Simulation summary

Rb₄H₃I [Pm3̄m, No. 221] by DFT (LDA) (remark: doubtful: the cell and its end members may not have kept one structure) => energy of mixing ΔE_mix (reference states: RbI and RbH, both in space group Fm3̄m) 135.6 meV/atom
Rb4HI3 [Pm-3m] by DFT-PBEsol (remark: doubtful: the cell and its end members may not have kept one structure) => energy of mixing ΔE_mix (reference states: RbI and RbH, both in space group Fm3̄m) 62.84 meV/atom